Calculated properties

RuTm6O12 (R-3, No. 148) | DFT-r2SCAN | volume 12.8 Å³/atom
Zn4Ag5Mg (P4/mmm, No. 123) | DFT-r2SCAN | volume 16.0 Å³/atom